Computed values

TiPtSi (P63mc) was studied in DFT-PBEsol, where its bulk modulus K equals 177 GPa.